Task: estimate the DFT (r2SCAN) result for Sr2Ag4GaSn3 (P-4m2).
Answer: orbital-resolved DOS at E_F for Sr 4d (eV⁻¹ per Sr atom) 0.42, orbital-resolved DOS at E_F for Ag 4d (eV⁻¹ per Ag atom) 0.081, orbital-resolved DOS at E_F for Ga 4s (eV⁻¹ per Ga atom) 0.11, orbital-resolved DOS at E_F for Ga 4p (eV⁻¹ per Ga atom) 0.52, orbital-resolved DOS at E_F for Sn 5s (eV⁻¹ per Sn atom) 0.041 and orbital-resolved DOS at E_F for Sn 5p (eV⁻¹ per Sn atom) 0.66

Task: estimate the DFT (r2SCAN) result for Au7Sb3 (Immm).
Answer: orbital-resolved DOS at E_F for Au 5d (eV⁻¹ per Au atom) 0.12, orbital-resolved DOS at E_F for Sb 5s (eV⁻¹ per Sb atom) 0.041 and orbital-resolved DOS at E_F for Sb 5p (eV⁻¹ per Sb atom) 0.59

Task: estimate the DFT (r2SCAN) result for V2Hf (I4/mmm).
Answer: orbital-resolved DOS at E_F for Hf 5d (eV⁻¹ per Hf atom) 0.62 and orbital-resolved DOS at E_F for V 3d (eV⁻¹ per V atom) 0.81

Task: estimate the DFT (r2SCAN) result for Fe3La2B5 (C2).
Answer: orbital-resolved DOS at E_F for La 5d (eV⁻¹ per La atom) 0.43, orbital-resolved DOS at E_F for La 4f (eV⁻¹ per La atom) 0.054, orbital-resolved DOS at E_F for Fe 3d (eV⁻¹ per Fe atom) 0.69 and orbital-resolved DOS at E_F for B 2p (eV⁻¹ per B atom) 0.12

Q: What does DFT (r2SCAN) give for ZrNi6Ga6 (Immm)?
A: The orbital-resolved DOS at E_F for Zr 4d (eV⁻¹ per Zr atom) is 0.99, the orbital-resolved DOS at E_F for Ni 3d (eV⁻¹ per Ni atom) is 0.62, the orbital-resolved DOS at E_F for Ga 4s (eV⁻¹ per Ga atom) is 0.034 and the orbital-resolved DOS at E_F for Ga 4p (eV⁻¹ per Ga atom) is 0.31.

Q: What does DFT (r2SCAN) give for LaCo2Sb2 (I4/mmm)?
A: The orbital-resolved DOS at E_F for La 5d (eV⁻¹ per La atom) is 0.37, the orbital-resolved DOS at E_F for La 4f (eV⁻¹ per La atom) is 0.10, the orbital-resolved DOS at E_F for Co 3d (eV⁻¹ per Co atom) is 0.53, the orbital-resolved DOS at E_F for Sb 5s (eV⁻¹ per Sb atom) is 0.022 and the orbital-resolved DOS at E_F for Sb 5p (eV⁻¹ per Sb atom) is 0.16.

Task: estimate the r²SCAN+U result for V4La11O26 (P-1).
Answer: orbital-resolved DOS at E_F for La 5d (eV⁻¹ per La atom) 0.025, orbital-resolved DOS at E_F for La 4f (eV⁻¹ per La atom) 0.012, orbital-resolved DOS at E_F for V 3d (eV⁻¹ per V atom) 1.53 and orbital-resolved DOS at E_F for O 2p (eV⁻¹ per O atom) 0.090

Task: estimate the DFT (r2SCAN) result for GaAgPdMg (F-43m).
Answer: orbital-resolved DOS at E_F for Pd 4d (eV⁻¹ per Pd atom) 0.21, orbital-resolved DOS at E_F for Ag 4d (eV⁻¹ per Ag atom) 0.054, orbital-resolved DOS at E_F for Ga 4s (eV⁻¹ per Ga atom) 0.092 and orbital-resolved DOS at E_F for Ga 4p (eV⁻¹ per Ga atom) 0.54